First-principles data

SrPdSn2Si (I4mm) was studied in DFT-r2SCAN, where its mean interband ε2 from 800 to 2500 nm equals 34.